GGA-PBEsol predicts that SnPt2STe4Se [Cm] has a formation energy of -0.31 eV per atom. r²SCAN predicts that Li_Ag (site 1 of 7) in Au3Ag7In2 [P3m1, No. 156] (1 in 28) has a density of states within about 0.4 eV of the Fermi level of 0.306 states/eV per atom. PET-OMat-S+D3(BJ) (machine-learned potential) gives La2Te3 [Fddd] a formation energy of -1.49 eV per atom. Measurements on La2Te3 (I-43d) find a formation enthalpy of -724 kJ/mol (298 K). SOGGA predicts that Mo2Cr(0001) [P-3m1, No. 164] (5.3 Å film) has a work function of 3.84 eV. r²SCAN predicts that B_Si in Cu2ZnSiS2Se2 [Fmm2, No. 42] (1 in 4) has a calculated widest gap near the Fermi level of 1.368 eV and a calculated gap between filled and empty levels of 0.000 eV. PET-OMat-S (machine-learned potential) gives KNa2P [Pmmn] a volume of 28.8 Å³ per atom. GGA-PBEsol gives the (101) surface of Y2Au2Bi [P4/mbm] (10.3 Å film) a density of states within about 0.2 eV of the Fermi level of 0.604 states/eV per atom. PET-OMat-S (machine-learned potential) gives ordered Cd0.2Hg0.8Se0.6Te0.4 [Imm2, No. 44] a bulk modulus of 37 GPa. GGA-PBEsol predicts that ZrRu2Si2 [I4/mmm, No. 139] has an elastic constant C33 of 314.0 GPa, an elastic constant C44 of 73.69 GPa, a Poisson's ratio (Hill average) of 0.318, a longitudinal speed of sound in a polycrystal of 6.452 km/s, a transverse speed of sound in a polycrystal of 3.333 km/s and an elastic Debye temperature of 447.4 K. GGA-PBEsol gives neutral V_Sc (14-fold site) in Sc3Ir2Cu [Cmmm, No. 65] (24-atom cell) a density of states within about 0.4 eV of the Fermi level of 0.501 states/eV per atom. r²SCAN gives CrPdAs(010) [Pnma, No. 62] (5.7 Å film) a surface energy of 1.25 J/m². r²SCAN+rVV10 gives neutral Si_Cu in ZrNbCu2Si4 [P4mm, No. 99] (32-atom cell, from the pure elements) a formation energy of 1.14 eV.